First-principles data

Crystal	Symmetry	Case	Functional	Remark	Result
orthorhombic Y$_3$Ge$_5$	-	-	r2SCAN	-	maximum phonon frequency 225 cm-1; first moment of the normalized phonon density of states 142 cm-1; Debye temperature from the mean lattice vibrational frequency 272 K; largest phonon DOS gap 7 cm-1; zero-point energy 26.4 meV atom⁻¹; constant-volume specific heat capacity at 298 K 0.303 kJ/(kg K)
CsSnSe2S	P-1	-	r2SCAN+rVV10	-	mean on-site interatomic force constant (IFC) for Cs 27 N/m; mean on-site interatomic force constant (IFC) for Sn 189 N/m; mean on-site interatomic force constant (IFC) for Se 102 N/m; mean on-site interatomic force constant (IFC) for S 111 N/m
Cu$_3$PS$_4$	I$\bar{4}$2m, no. 121	free carriers (electrons)	r2SCAN + spin-orbit coupling	The undoped crystal's own electrons and holes change the coefficient by 10 μV/K or more up to 10¹⁸ per cm³ at 900 K, and the second set's often at heavier doping and lower temperature too. Those values hang on the gap, and on giving electrons and holes the same relaxation time. r2SCAN usually makes a gap too narrow. HSE06 gives these bands a gap of 2.11 eV	Seebeck coefficient S at T = 900 K and doping concentration 1e+18 cm⁻³ -661 uV/K; Seebeck coefficient S at T = 900 K and doping concentration 1e+19 cm⁻³ -496 uV/K; Seebeck coefficient S at T = 900 K and doping concentration 1e+20 cm⁻³ -305 uV/K; Seebeck coefficient S at T = 900 K and doping concentration 1e+21 cm⁻³ -148 uV/K
LuBi$_2$O$_4$Cl	P4/mmm, no. 123	-	r2SCAN	-	phonon frequency ω of the mode with the highest Raman intensity 559 cm-1; percentage of the total Raman spectral area in the strongest line 36; absolute Raman efficiency of the dominant peak 330 ×10⁻⁹ per cm per sr; total Raman scattering efficiency S 900 ×10⁻⁹ per cm per sr; mean ε$_∞$ 5.10